Simulation summary

## a-InGaZnO₄ (cooling rate 270 K/ps), O atom (neighbours Ga at 1.89 Å (which has 4 O), In at 2.06 Å (5 O), In at 2.07 Å (5 O); 2.47 Å from the defect) at interstitial H (charge -1; as H on metal; nearest metals Ga at 1.8 Å, Zn at 1.8 Å, Zn at 2.0 Å, Ga at 2.7 Å and In at 3.5 Å)
LAK ΔSCF on r2SCAN geometries results
remark: not checked against measurements; a learned potential made the glass; usually not the lowest form at this charge; without the cell's charged background, about 0.2 eV higher per unit of positive charge
O 1s core-level shift (CLS) from the mean O binding energy in the pristine film: -0.12 eV